{"formula": "Pb2 W1", "sg": "P6222, no. 180", "case": "(0001) facet, 12.7 Å slab", "xc": "r2SCAN", "remark": "doubtful: it includes the strain energy of another functional's geometry", "surface formation energy [J m-2]": 0.50}
{"formula": "cubic perovskite KMnF3", "sg": "Pm-3m, no. 221", "case": "Al_Mn defect, substituted fraction x = 1/8", "xc": "PBEsol", "remark": "doubtful: the moment doesn't fit the electron count, so bands are partly filled on this k-mesh", "theoretical maximum gap around the Fermi energy [eV]": 1.793, "theoretical gap between the highest occupied and lowest unoccupied levels [eV]": 0.000}
{"formula": "wurtzite CuCl", "sg": "P63mc", "xc": "PBEsol", "enthalpy of formation [eV per atom]": -0.42, "measured": "CuCl (F-43m): formation enthalpy -136 kJ/mol, or -0.7048 eV/atom (298.15 K)"}
{"formula": "L12 Co3Pd", "xc": "MEAM (force field)", "compression modulus [GPa]": 285}
{"formula": "C2 Hf5 N4 V1", "sg": "Cm, no. 8", "case": "Ti_Hf defect (site 3 of 5), substituted fraction x = 1/15", "xc": "PBEsol", "remark": "doubtful", "energy of substitution [eV]": 0.19}
{"formula": "O4 Ta1 Y1", "sg": "P21, no. 4", "case": "(1 0 0) facet, 10.2 Å slab", "xc": "MACE-MPA-0 (machine-learned potential)", "surface formation energy [J m-2]": 0.93}
{"formula": "B1 Ga1 P2", "sg": "P3m1, no. 156", "case": "(11-20) facet, 5.2 Å slab", "xc": "PBEsol", "ionization potential (IP) [eV]": 5.34}
{"formula": "Cr2 Mn1 O4", "sg": "I41md, no. 109", "case": "S_O defect (site 1 of 2), substituted fraction x = 1/16", "xc": "r2SCAN+rVV10", "total magnetic moment per cell [μ_B]": 0.000, "largest local magnetic moment (spin contribution) [μ_B]": 4.387}
{"formula": "ordered Sn0.5Ge0.5Se", "sg": "P21/m, no. 11", "xc": "rev-vdW-DF2", "mean atomic volume [A^3/atom]": 25.6}
{"formula": "Zr2TiSiO8", "sg": "I-4m2", "xc": "MS2", "theoretical Eg [eV]": 3.95}
{"formula": "Mo1 N2 Zr1", "sg": "P-6m2, no. 187", "case": "(11-20) facet, 7.5 Å slab", "xc": "PBE", "mean distance to the closest neighbouring atom [angstrom]": 2.110, "vertical distance between the film's topmost and bottommost nuclei [angstrom]": 6.148, "shortest interatomic contact [angstrom]": 2.023}
{"formula": "Au1 Ge1 La1", "sg": "P63mc, no. 186", "case": "Al_Ge defect, with 25% aluminum", "xc": "r2SCAN", "density of electronic states g(E) within roughly 0.4 eV on either side of the Fermi level [states/eV per atom]": 0.436}
{"formula": "C1 Ge1 Si2", "sg": "I-42d, no. 122", "xc": "rev-vdW-DF2", "theoretical minimum direct band gap [eV]": 0.637}
{"formula": "SnSiO4", "sg": "P-421m", "case": "(100) surface, 6.8 Å film", "xc": "HSE06@PBE", "electron affinity (EA) [eV]": 5.35}
{"formula": "MoPt2-type VPt2", "sg": "Immm, no. 71", "xc": "PBEsol", "density of electronic states g(E) within roughly 0.2 eV on either side of the Fermi level [states/eV per atom]": 0.680, "average vF [10⁵ m/s]": 4.675}
{"formula": "Al3 As2 Sb1", "sg": "Cmc21, no. 36", "xc": "PBEsol", "compression modulus [GPa]": 65}
{"formula": "Co2NiSi6", "sg": "P-3m1", "case": "(11-20) surface, 5.6 Å film", "xc": "PBEsol", "mean distance to the closest neighbouring atom [angstrom]": 2.283, "vertical distance between the film's topmost and bottommost nuclei [angstrom]": 3.836, "shortest interatomic contact [angstrom]": 2.265}
{"formula": "Co3 Mo3 Si2 Sn2", "sg": "Pm, no. 6", "xc": "r2SCAN", "average nearest-neighbor distance for tin atoms [angstrom]": 2.455}
{"formula": "1T-TiS2", "case": "neutral V_S defect, 27-atom host supercell, Ti-rich regime", "xc": "r2SCAN+D3(BJ)", "E_form [eV]": 0.06}
{"formula": "matlockite-type BaFI", "case": "(1 0 0) facet, 11.5 Å slab", "xc": "PBE+D3(BJ)", "ionization potential (IP) [eV]": 5.12}
{"formula": "Bi1 Sb1 Se1 Te2", "sg": "C2/m, no. 12", "case": "two-dimensional crystal, 2 ML", "xc": "HSE06@PBE", "ionization potential (IP) [eV]": 4.98}
{"formula": "Ge1 Sb2 Se2 Te2", "sg": "R3m, no. 160", "case": "Zn_Sb defect (site 2 of 2), substituted fraction x = 1/8", "xc": "rev-vdW-DF2", "unit-cell edge length a [angstrom]": 4.118, "lattice parameter c [angstrom]": 40.20, "average distance from the impurity site to the 6 nearest atoms [angstrom]": 3.004, "per-atom volume change ΔV/V0 [%]": -1.301}
{"formula": "Mo1 S2 Se2 Ta1", "sg": "P3m1, no. 156", "xc": "PBE+D3(BJ)", "unit-cell edge length a [angstrom]": 3.290, "lattice parameter c [angstrom]": 12.31}
{"formula": "In1 N6 Sc5", "sg": "C2/m, no. 12", "xc": "PBE", "mean atomic volume [A^3/atom]": 11.8}